Computed values

compound, symmetry, functional, remark, harmonic average of the effective mass of holes over crystal directions [m₀]
GeMgO6Sc2, P2_1/c, PBEsol, doubtful, 1.278